Calculated properties

Crystal	Space group	System	Theory	Remark	Result
CoSi	P2_13, No. 198	unsupported nanowire of diameter 0.43 nm with its axis along [100], made, 6 atoms/cell, cell formula Co3Si3, 300 K, I ∥ wire axis	RPBE on rescaled r2SCAN geometries	not checked against measurements; partly reconstructed from the ideal cut; functionals differ widely on its moments	G_ball (ΔE_F = -0.2 eV) 1.62 G₀; G_ball (ΔE_F = -0.1 eV) 1.99 G₀; G_ball (ΔE_F = +0.1 eV) 2.22 G₀; G_ball (ΔE_F = +0.2 eV) 2.77 G₀
a-Si3N4 with an areal density of 4.3 per nm² for NH2 and 4.3 per nm² for NH	-	reaction Mo(CO)6 → Mo(CO)5* + CO at a full inhibitor layer of 1,2,4-triazole (bound by triazole + NH2* → C2H2N3* + NH3; 3.4 per nm²), in-plane cell area 1.16 nm², pressure of the gas 10 Pa	transition-state theory on HSE06-D3(BJ)//r2SCAN+rVV10	not checked against measurements; its edge-sharing tetrahedra may be unusually reactive; one patch of a glass that a learned potential made; the slab has a lower form; with estimated vibrations	log10 of the site-normalised net rate (s⁻¹) at 150 °C, parallel reactions not considered -14.0; log10 of the site-normalised net rate (s⁻¹) at 250 °C, parallel reactions not considered -11.4; log10 of the site-normalised net rate (s⁻¹) at 350 °C, parallel reactions not considered -9.6
low-density a-InGaZnO4 model with ρ = 5.53 g·cm⁻³	-	O atom (bonded to 1 In and 2 Ga; 3.21 Å from the defect) at interstitial H (charge -1; as H on metal; nearest metals In at 1.7 Å, Ga at 2.9 Å, In at 2.9 Å, Ga at 3.4 Å and Ga at 3.5 Å)	r2SCAN	such values missed their lab check; a learned potential made the glass; usually not the lowest form at this charge; includes a lasting rearrangement of the glass	¹⁷O quadrupole coupling C_Q (eQV_zz/h) 3.81 MHz; electric-field-gradient (EFG) asymmetry η 0.38
gaseous TaO(OH)	-	name: hydroxooxotantalum	B2GP-PLYP-D3(BJ)//ωB97X-D3(BJ)	-	E_el(S = 1) − E_el(S = 0) 0.30 eV